DFT results

With r²SCAN, we obtain for a Co dopant on an Al site (Co_Al) in AlN (aluminum nitride) (in the q = +2 charge state) a d(Co–N) for the 3 closest N atoms of 1.81 angstrom, a Co–N bond-stretching force constant (3 nearest N neighbours) of 11.3 eV/Å², a Co–N distance (4th nearest N atom) of 1.82 angstrom and a spring constant along the line from cobalt to the 4th closest nitrogen atom of 10.6 eV/Å².
With rev-vdW-DF2 on r2SCAN+rVV10 geometries, we obtain for one NO molecule in amorphous SiO2 containing one OH for every six silicon atoms (simulated as Si36O75H6) (remark: not checked against measurements; the glass is a bond-switching model; the search can miss sites where the gas takes an electron or reacts) a median over 5 cells of the minimum solution energy (relative to the free gas, negative if bound) of -0.31 eV.
With harmonic transition-state theory on optB88-vdW//rev-vdW-DF2, we obtain for the CHC + O → C2 + OH reaction with all species adsorbed on Ir(100) (remark: the same calculation in rev-vdW-DF2 missed its lab check on barriers) a log10 of the forward rate constant in site⁻¹ s⁻¹ at 200 °C and unit coverages of 0.7, a log10 of the forward rate constant in site⁻¹ s⁻¹ at 300 °C and unit coverages of 2.9, a log10 of the forward rate constant in site⁻¹ s⁻¹ at 400 °C and unit coverages of 4.4 and a log10(k_rev/s⁻¹) at 300 °C, per site at unit coverages of 9.0.
With r²SCAN, we obtain for the recoil ejection of NH3 from the surface of clean TiN(100) surface after addition of 22.4 H/nm² (T = 0 K, supercell area 0.71 nm², outward normal recoil of the whole NH3 species, with its N atom 0.64 Å deeper than the topmost atom and 1 N–Ti bond to the surface) a d(N–Ti) for the bond to the surface before the kick of 2.25 angstrom, a mean r(N-H) in the group before the kick of 1.03 angstrom, a summed Bader atomic charges of the moiety before the momentum kick of 0.01 e, a q_Bader of the kicked N (before the kick) of -1.34 e and a mean Bader charge on the bonded Ti neighbors before the kick of 1.67 e.
With HSE06 on r2SCAN geometries, we obtain for a Zn atom (bonded to 3 O; to 4 O without the defect; 1.45 Å from the defect) at an O vacancy (charge 0; the missing O was bonded to 4 Zn; nearest metals Zn at 1.4 Å, Zn at 1.4 Å, Zn at 1.7 Å, Zn at 3.1 Å and Zn at 3.4 Å) in Ga-Zn-O in the amorphous phase (Ga:Zn at. ratio 1:2) (remark: such values missed their lab check; a learned potential made the glass) a ⁶⁷Zn NQCC (C_Q) of 15.3 MHz.
Calculations on the aqueous equilibrium [HfCl2(H2O)5]²⁺ + Cl⁻ ⇌ [HfCl3(H2O)4]⁺ + H2O with ωB97M-V/SMD//B3LYP-D4 with 12 explicit outer waters (remark: this method missed its lab check; the method's mean absolute error on like measurements is 2.5 log units) yield a binding constant expressed as log10 K at 25 °C of -2.7 and a ΔG° of reaction at 25 °C of 15.4 kJ/mol.
With DD-PBE0 on HSE06 geometries, we obtain for the Si-Mg pair (Si_B–Mg_B) in hexagonal boron nitride (at the measured lattice, charge +1, spin 1/2, about C1 symmetry, nucleus: Mg with 4 N at 1.92 to 2.19 Å, part of the defect, 2.0 Å from the atom with the most spin) (remark: the isotropic part lacks core polarization) an A_iso(²⁵Mg) of 6.90 MHz and a ²⁵Mg axial hyperfine parameter b (A∥ = a + 2b) of -0.80 MHz.
With HSE, we obtain for As on O's site in monoclinic ZrO2 (P21/c) (threefold O site, charge +5, As relaxed off the site, like an interstitial beside a vacancy) a 4th shortest As···O contact distance among O atoms adjacent to As or to its initial position of 2.02 angstrom, an As–O stretching force constant for the 4th nearest O among the neighbors of As and of its initial site of 0.2 eV/Å², a shortest As–Zr distance among the neighbors of As and of its initial site of 2.62 angstrom, a radial force constant for the shortest As–Zr contact (counting Zr atoms neighbouring As or its unrelaxed site) of 12.0 eV/Å², a 5th shortest As···O contact distance among O atoms adjacent to As or to its initial position of 2.93 angstrom and an As–O stretching force constant for the 5th nearest O among the neighbors of As and of its initial site of 0.0 eV/Å².
With r²SCAN, we obtain for a silicon dangling bond (three carbon neighbors) with added sulfur near the interface between SiO2 and the polar faces of 4H-SiC (0.8 Å from the SiO2/4H-SiC(0001) Si-face interface (interface 1), on the 4H-SiC side) (remark: one site in one model; shallow levels aren't counted; a lower structure may be missing; the passivant also bonds to other atoms; its rebonding leaves an atom further out short of a bond; its depth differs with its charge) a favoured charge state with the Fermi energy at the 4H-SiC VBM of 1 e and a stable charge state at the CBM of 4H-SiC of -1 e.
Calculations on antipolar orthorhombic (Pbca) HfO2 doped with 6.25 cat.% Y, charge-compensated by oxygen vacancies on 1.56% of the O sites (Hf30Y2O63 SQS supercell, one configuration, matched to the polar phase's (001) plane at +1% biaxial strain, own lowest-energy orientation) with GGA-PBEsol (remark: not checked against measurements) yield an energy above the polar Pca2_1 film of -13.7 meV per formula unit.
Calculations on the band of the umbrella of CH3 bonded to O (one mode per cell) at the reacting site before the step OMe* → H2C=O* + H* (earlier: OMe is adsorbed alone) on pristine Mo(110) slab (1.1 nm² per periodic cell) with GGA-PBEsol (remark: not checked against measurements) yield a per-cell infrared absorption intensity for light polarized normal to the surface of 6.1 km/mol.
With ωB97M-V//r2SCAN+rVV10, we obtain for the ligand transfer F* + Zn(C2H5)2 → C2H5* + ZnF(C2H5), which hands C2H5 to the added Zr atom (originally bonded to 6 F) on β-ZrF4(100) with one additional formula unit of ZrF4 (1.54 nm² slab cell) (remark: not checked against measurements; the product has a lower form) an energy of reaction between the separated reactants and the separated products of 1.70 eV and an energy to desorb the gaseous product of 2.43 eV.